{"formula": "Si(111) with one H on each top Si atom", "case": "etch step (*Si)3SiH + HF(g) + NH3(g) → (*Si)3SiF + H2(g) + NH3(g) (HF replacing H, with NH3 as the proton's relay), surface unit cell of 1.15 nm²", "xc": "ωB97M-V//r2SCAN+rVV10 with a CCSD(T) cluster correction", "remark": "r2SCAN+rVV10 missed its lab check on barriers", "activation barrier (from the adsorbed state) [eV]": 0.93, "transition-state energy (relative to the separated reactants) [eV]": 0.19, "reverse barrier (from the adsorbed products) [eV]": 1.32}
{"formula": "α-cristobalite SiO₂(101) with 4.9 single Si-OH groups per nm²", "case": "reaction O-Hf(NEtMe)3* + H2 → O-HfH(NEtMe)2* + HNEtMe (co-reactant's ligand exchange; following O-H* + Hf(NEtMe)4 → O-Hf(NEtMe)3* + HNEtMe; the grafted Hf is bonded to one O and one OH of the surface), surface cell area 1.63 nm²", "xc": "HSE06-D3(BJ)//r2SCAN+rVV10", "remark": "r2SCAN+rVV10 missed its lab check on barriers; a lower path may exist", "activation barrier (from the adsorbed state) [eV]": 1.07, "transition-state energy (relative to the separated reactants) [eV]": 0.96, "reverse barrier (from the adsorbed products) [eV]": 0.72, "overall barrier (largest rise from any state to a later one, desorption included) [eV]": 1.07}
{"formula": "otherwise clean silicon (001) surface with (2×1) terraces separated by rebonded SB steps", "case": "reaction H* + H* → H2(g) (recombinative desorption) at the two atoms of the upper terrace's last dimer (Ge-H and Ge-H), surface cell area 4.73 nm²", "xc": "rev-vdW-DF2//r2SCAN+rVV10", "remark": "r2SCAN+rVV10 missed its lab check on barriers; the steps were kept buckled, though a level form with spins is lower in some methods", "activation barrier [eV]": 1.63}